DFT results

crystal  symmetry  theory  result
orthorhombic HfSbTe  No. 71  r²SCAN+rVV10  permittivity at 633 nm (ε1) 8.9; permittivity at 633 nm (ε2) 17
monoclinic C11H22INO2  No. 4  r²SCAN+rVV10  electrons per atom (filled shells, C 2p) 2.9; band centre from the valence band top (filled shells, C 2p) -5.19 eV; electrons per atom (filled shells, H 1s) 0.7; band centre from the valence band top (filled shells, H 1s) -5.41 eV; electrons per atom (filled shells, O 2p) 4.8; band centre from the valence band top (filled shells, O 2p) -3.97 eV
Rb3CeF6  P21/c  r²SCAN+U  nearest neighbours (Ce–F) 2.30 Å; nearest neighbours (Rb–F) 2.72 Å
monoclinic RbEu(SeO4)2  No. 12  r2SCAN  other spins edge below the valence band top 0.36 eV; other spins edge above the conduction band bottom 3.84 eV
AgSO4  I-4  r2SCAN  shear modulus 21.8 GPa; Young's modulus 52.5 GPa; Poisson ratio 0.20; density 4.19 g/cm³; hydrostatic bulk modulus 26.3 GPa; universal anisotropy index 2.4
monoclinic AmMoO5  No. 14  r2SCAN  electrons per atom (filled shells, O 2p) 4.7; band centre from the valence band top (filled shells, O 2p) -3.01 eV
orthorhombic Ba2CaZn3  No. 65  r2SCAN  interband ε2 (3 eV) 4.8; interband ε2 (5 eV) 2.9
triclinic C13H11CoNO6  No. 2  r²SCAN+rVV10  elastic constant (C44) 9.2 GPa; elastic constant (C55) 13.0 GPa; elastic constant (C66) 12.6 GPa; elastic constant (C14) 1.5 GPa; elastic constant (C15) 3.2 GPa; elastic constant (C16) -4.6 GPa